1. Fr2Rb3IO6 [C2/m, No. 12]: r2SCAN density of states effective mass for electrons 0.38 mₑ, effective density of states for electrons at room temperature 5.9e+18 cm⁻³, energy difference between the first and second conduction bands 2.37 eV, hole effective mass m_h* 8.0 mₑ, m_h* (DOS) 14 mₑ, effective DOS N_v (T = 300 K) 1.4e+21 cm⁻³
2. RbPuCl5 [C2/c]: r²SCAN+rVV10 density of states effective mass for electrons 14 mₑ, effective density of states for electrons at room temperature 1.2e+21 cm⁻³, gap to the next-higher conduction band in the same spin channel 0.00 eV, energy of the opposite-spin conduction band minimum above the CBM 1.02 eV, hole effective mass m_h* 4.4 mₑ, m_h* (DOS) 2.6 mₑ
3. MgCrTi(PO4)3 [R3c, No. 161]: r²SCAN+U density of states effective mass for electrons 17 mₑ, effective density of states for electrons at room temperature 1.7e+21 cm⁻³, gap to the next-higher conduction band in the same spin channel 0.00 eV, energy of the opposite-spin conduction band minimum above the CBM 0.02 eV, hole effective mass m_h* 6.9 mₑ, m_h* (DOS) 6.8 mₑ
4. C14H20N2S2 [P-1]: r²SCAN+rVV10 density of states effective mass for electrons 3.9 mₑ, effective density of states for electrons at room temperature 1.9e+20 cm⁻³, energy difference between the first and second conduction bands 0.08 eV, hole effective mass m_h* 4.1 mₑ, m_h* (DOS) 8.2 mₑ, effective DOS N_v (T = 300 K) 5.9e+20 cm⁻³
5. Lu2CBr2 [R-3m, No. 166]: r²SCAN+rVV10 density of states effective mass for electrons 2.2 mₑ, effective density of states for electrons at room temperature 8.1e+19 cm⁻³, energy difference between the first and second conduction bands 3.39 eV, hole effective mass m_h* 1.6 mₑ, m_h* (DOS) 3.1 mₑ, effective DOS N_v (T = 300 K) 1.4e+20 cm⁻³
6. Li2NiMn2O6 [Cmce]: r²SCAN+U density of states effective mass for electrons 12 mₑ, effective density of states for electrons at room temperature 1e+21 cm⁻³, gap to the next-higher conduction band in the same spin channel 0.23 eV, hole effective mass m_h* 5.4 mₑ, m_h* (DOS) 7.2 mₑ, effective DOS N_v (T = 300 K) 4.8e+20 cm⁻³
7. Cr2Ti7O17 [P-1, No. 2]: r²SCAN+U density of states effective mass for electrons 5.0 mₑ, effective density of states for electrons at room temperature 2.8e+20 cm⁻³, gap to the next-higher conduction band in the same spin channel 0.00 eV, hole effective mass m_h* 28 mₑ, m_h* (DOS) 9.6 mₑ, effective DOS N_v (T = 300 K) 7.5e+20 cm⁻³
8. C18H15N3O4 [P-1]: r²SCAN+rVV10 density of states effective mass for electrons 8.7 mₑ, effective density of states for electrons at room temperature 6.4e+20 cm⁻³, energy difference between the first and second conduction bands 0.03 eV, hole effective mass m_h* 6.8 mₑ, m_h* (DOS) 6.7 mₑ, effective DOS N_v (T = 300 K) 4.4e+20 cm⁻³
9. Rb2MgCdCl6 [R-3m, No. 166]: r²SCAN+rVV10 density of states effective mass for electrons 0.53 mₑ, effective density of states for electrons at room temperature 9.7e+18 cm⁻³, energy difference between the first and second conduction bands 0.75 eV, hole effective mass m_h* 2.9 mₑ, m_h* (DOS) 6.4 mₑ, effective DOS N_v (T = 300 K) 4e+20 cm⁻³
10. Ca2MnSe3 [Pnma, No. 62]: r2SCAN density of states effective mass for electrons 0.78 mₑ, effective density of states for electrons at room temperature 1.7e+19 cm⁻³, gap to the next-higher conduction band in the same spin channel 0.01 eV, hole effective mass m_h* 2.3 mₑ, m_h* (DOS) 1.9 mₑ, effective DOS N_v (T = 300 K) 6.8e+19 cm⁻³
11. MgMnP2O7 [C2, No. 5]: r²SCAN+U density of states effective mass for electrons 0.55 mₑ, effective density of states for electrons at room temperature 1e+19 cm⁻³, gap to the next-higher conduction band in the same spin channel 0.54 eV, hole effective mass m_h* 12 mₑ, m_h* (DOS) 11 mₑ, effective DOS N_v (T = 300 K) 8.8e+20 cm⁻³
12. TlNi3O6 [C2/m, No. 12]: r²SCAN+U density of states effective mass for electrons 2.4 mₑ, effective density of states for electrons at room temperature 9.6e+19 cm⁻³, gap to the next-higher conduction band in the same spin channel 0.21 eV, energy of the opposite-spin conduction band minimum above the CBM 0.66 eV, hole effective mass m_h* 2.9 mₑ, m_h* (DOS) 4.8 mₑ
13. KNa3Au2As2 [Pm, No. 6]: r2SCAN density of states effective mass for electrons 0.33 mₑ, effective density of states for electrons at room temperature 4.7e+18 cm⁻³, energy difference between the first and second conduction bands 0.63 eV, hole effective mass m_h* 0.86 mₑ, m_h* (DOS) 1.1 mₑ, effective DOS N_v (T = 300 K) 3e+19 cm⁻³
14. Ca2SeBr2 [P-3m1, No. 164]: r²SCAN+rVV10 density of states effective mass for electrons 1.6 mₑ, effective density of states for electrons at room temperature 4.9e+19 cm⁻³, energy difference between the first and second conduction bands 1.59 eV, hole effective mass m_h* 1.5 mₑ, m_h* (DOS) 3.2 mₑ, effective DOS N_v (T = 300 K) 1.4e+20 cm⁻³
15. Cs2RbAmF6 [R-3m, No. 166]: r2SCAN density of states effective mass for electrons 17 mₑ, effective density of states for electrons at room temperature 1.8e+21 cm⁻³, gap to the next-higher conduction band in the same spin channel 1.51 eV, energy of the opposite-spin conduction band minimum above the CBM 1.66 eV, m_h* (DOS) 32 mₑ, effective DOS N_v (T = 300 K) 4.6e+21 cm⁻³
16. Ba3Sc2O5S [P4/mmm, No. 123]: r2SCAN density of states effective mass for electrons 0.67 mₑ, effective density of states for electrons at room temperature 1.4e+19 cm⁻³, energy difference between the first and second conduction bands 1.46 eV, hole effective mass m_h* 1.5 mₑ, m_h* (DOS) 3.9 mₑ, effective DOS N_v (T = 300 K) 1.9e+20 cm⁻³
17. Ba2SrWO6 [C2/m, No. 12]: r2SCAN density of states effective mass for electrons 1.1 mₑ, effective density of states for electrons at room temperature 2.7e+19 cm⁻³, energy difference between the first and second conduction bands 0.82 eV, hole effective mass m_h* 3.4 mₑ, m_h* (DOS) 3.9 mₑ, effective DOS N_v (T = 300 K) 1.9e+20 cm⁻³
18. Nb2MoO6 [P2/c, No. 13]: r²SCAN+U density of states effective mass for electrons 2.8 mₑ, effective density of states for electrons at room temperature 1.2e+20 cm⁻³, gap to the next-higher conduction band in the same spin channel 0.03 eV, hole effective mass m_h* 2.8 mₑ, m_h* (DOS) 4.3 mₑ, effective DOS N_v (T = 300 K) 2.2e+20 cm⁻³
19. CaAlGeF [P4/nmm, No. 129]: r2SCAN density of states effective mass for electrons 0.49 mₑ, effective density of states for electrons at room temperature 8.7e+18 cm⁻³, energy difference between the first and second conduction bands 0.06 eV, hole effective mass m_h* 0.33 mₑ, m_h* (DOS) 4.7 mₑ, effective DOS N_v (T = 300 K) 2.6e+20 cm⁻³
20. Rb2SbBrCl6 [P-1, No. 2]: r²SCAN+rVV10 density of states effective mass for electrons 0.71 mₑ, effective density of states for electrons at room temperature 1.5e+19 cm⁻³, energy difference between the first and second conduction bands 3.83 eV, hole effective mass m_h* 1.9 mₑ, m_h* (DOS) 3.7 mₑ, effective DOS N_v (T = 300 K) 1.8e+20 cm⁻³
21. La6Ge2RuS14 [P3, No. 143]: r2SCAN density of states effective mass for electrons 3.5 mₑ, effective density of states for electrons at room temperature 1.7e+20 cm⁻³, energy difference between the first and second conduction bands 0.13 eV, hole effective mass m_h* 17 mₑ, m_h* (DOS) 15 mₑ, effective DOS N_v (T = 300 K) 1.4e+21 cm⁻³
22. K3Ba2TcO6 [C2/m, No. 12]: r2SCAN density of states effective mass for electrons 6.5 mₑ, effective density of states for electrons at room temperature 4.2e+20 cm⁻³, gap to the next-higher conduction band in the same spin channel 0.77 eV, hole effective mass m_h* 5.9 mₑ, m_h* (DOS) 5.7 mₑ, effective DOS N_v (T = 300 K) 3.4e+20 cm⁻³
23. Tl3PaS4 [Cmmm]: r²SCAN+rVV10 density of states effective mass for electrons 3.2 mₑ, effective density of states for electrons at room temperature 1.4e+20 cm⁻³, energy difference between the first and second conduction bands 0.10 eV, hole effective mass m_h* 0.59 mₑ, m_h* (DOS) 0.77 mₑ, effective DOS N_v (T = 300 K) 1.7e+19 cm⁻³
24. chalcopyrite silver indium diselenide [I-42d, No. 122]: r²SCAN+rVV10 density of states effective mass for electrons 0.066 mₑ, effective density of states for electrons at room temperature 4.2e+17 cm⁻³, energy difference between the first and second conduction bands 2.24 eV, hole effective mass m_h* 0.51 mₑ, m_h* (DOS) 0.61 mₑ, effective DOS N_v (T = 300 K) 1.2e+19 cm⁻³